Calculated properties

crystal & symmetry & functional & result \\
\hline
Ba2Pt6GeSi & C2/m & r2SCAN & elastic constant C44 44.8 GPa; elastic constant C55 25.6 GPa; elastic constant C66 42.7 GPa; elastic constant C15 3.9 GPa; elastic constant C25 -8.8 GPa; elastic constant C35 7.1 GPa \\
tetragonal LiCmOSe & P4/nmm & r2SCAN & E_hull 0.0 meV per atom; energy of cohesion 5.21 eV atom⁻¹; volumetric mass density 8.15 g/cm^3; M_tot 0.00 μB per formula unit; ΔHf (incl. SOC) -2.510 eV atom⁻¹ \\
Mg2NbBO6 & Pnma & r2SCAN & electron effective mass along the c axis 3.8 mₑ; electron m* (∥ b) 6.5 mₑ; me* along a 7.1 mₑ \\
rhombohedral AuPt3Sc4 & R-3m & r2SCAN & reflectance at a wavelength of 450 nm 18 %; reflectance at a wavelength of 550 nm 45 %; reflectance at a wavelength of 633 nm 62 %; reflectance at a wavelength of 650 nm 64 % \\
rhombohedral Fe9ZrLa2 & R-3m & r2SCAN & 3d-projected electron count per Fe site in the occupied bands 6.7; barycentre of the filled part of the Fe 3d band referenced to the Fermi energy -2.56 eV \\
monoclinic ScBi2Na3Se6 & C2/m & r2SCAN+rVV10 shifted to the HSE06 gap & refractive index extrapolated to infinite wavelength 2.95; ε_inf 8.70; RI at 589 nm 3.42; double refraction at long wavelengths 0.336; optical anisotropy Δn (589 nm) 0.610; direct absorption edge (α = 1 μm⁻¹) 2.66 eV \\
Ba4La2Cu2O9 & P-4n2 & HSE06 & calculated minimum vertical gap between the valence and conduction bands 3.55 eV \\
triclinic BaCu2As2O8 & P-1 & r2SCAN+U & NN As–O separation 1.68 Å; NN Cu–O separation 1.89 Å; NN Ba–O separation 2.78 Å \\
monoclinic NpCaNa2Br8 & P2/m & r2SCAN+U & NN Np–Br separation 2.76 Å; NN Ca–Br separation 2.78 Å; NN Na–Br separation 2.83 Å \\
BaAu5In2 & Pnma & r2SCAN & heat of formation -0.49 eV atom⁻¹ \\
HfTiCo2Ir2Ga2 & P-4m2 & r2SCAN & free-carrier plasma frequency 3.25 eV; rms Fermi velocity ⟨v_F²⟩^(1/2) 4.32 ×10⁵ m/s; resistivity–mean free path product (ρλ) 21.6 ×10⁻¹⁶ Ω m²; ωp,min 3.19 eV; maximum plasma frequency 3.27 eV; ρλ along the most favorable axis 21.6 ×10⁻¹⁶ Ω m² \\
trigonal CeLaSiCl2 & P3m1 & r2SCAN+rVV10 & E_hull 22 meV per atom; energy of cohesion 5.05 eV atom⁻¹; volumetric mass density 4.35 g/cm^3 \\